Simulation summary

Q: What does SCAN give for Ge₂SSe₃Sn₂ (I4/mmm, No. 139) (at a pressure of 4 GPa)?
A: The cell volume per atom is 22.6 Å3/atom.

Q: What does PBEsol+DMFT give for HfTaCr2C4 (R-3m)?
A: The highest long-lived on-site d-electron moment in the paramagnetic (PM) phase is 0.999 μB, the largest equal-time local magnetic moment of any d shell is 2.120 μB and the ratio of the quasiparticle effective mass to the band mass is 2.130.